First-principles data

Compound  Theory  Result
Pt/Ru(0001) under −1.5% strain at 50 °C and 100 Pa  RPBE  lowest exchange energy with the second layer 0.99 eV; barrier of O + H 0.71 eV; barrier of OH + H 0.29 eV
(111) facet of Cu (400 °C, 50 Pa)  RPBE  lowest exchange energy with the second layer 0.00 eV; barrier of O + H 1.06 eV
Pt<sub>3</sub>Au-covered osmium (0001) strained by −1.5% and held at 25 °C under 1 Pa  VASP (RPBE)  lowest exchange energy with the second layer 1.49 eV; barrier of O + H 0.97 eV; barrier of OH + H 0.60 eV; log10 of the cleaning time in seconds 4.37
Pt-terminated Pt/Co bilayer on Ru(0001) with an imposed strain of −1% at T = 400 °C and P = 10000 Pa  VASP (RPBE)  lowest exchange energy with the second layer 0.44 eV; barrier of O + H 0.86 eV; barrier of OH + H 0.26 eV; log10 of the cleaning time in seconds -0.16
Cu<sub>3</sub>Pt overlayer on Ir(111) (25 °C, 1000 Pa)  VASP (RPBE)  lowest exchange energy with the second layer 0.64 eV; barrier of O + H 1.14 eV; log10 of the cleaning time in seconds 4.82
Os3Au/Os(0001), 400 °C, 10000 Pa  Ours   (PBE)  lowest exchange energy with the second layer 2.20 eV; barrier of O + H 1.76 eV; barrier of OH + H 1.06 eV; log10 of the cleaning time in seconds -0.04
Pt supported on Ru-covered Ir(111) at 50°C under an external strain of +2%  VASP (RPBE)  lowest exchange energy with the second layer 0.65 eV; CO adsorption energy -1.06 eV; C-O stretch of atop CO 2069 cm⁻¹
(0001) surface of osmium strained by +1.5% and held at 75 °C under a pressure of 100 Pa  VASP (RPBE)  lowest exchange energy with the second layer 0.00 eV; barrier of O + H 1.52 eV; barrier of OH + H 1.00 eV; log10 of the cleaning time in seconds 8.31
Pt<sub>3</sub>Sn overlayer on Ru/Pt(111) (+1.5% strain, 150 °C)  Ours   (PBE)  lowest exchange energy with the second layer 0.54 eV; M-CO stretch of atop CO 459 cm⁻¹; desorption temperature 365 K; CO coverage 0.25 ML
Pt/Rh(111) under +0.5% strain at 180 °C and 100 Pa  Ours   (PBE)  lowest exchange energy with the second layer 0.29 eV; barrier of O + H 0.78 eV; barrier of OH + H 0.20 eV; log10 of the cleaning time in seconds -3.25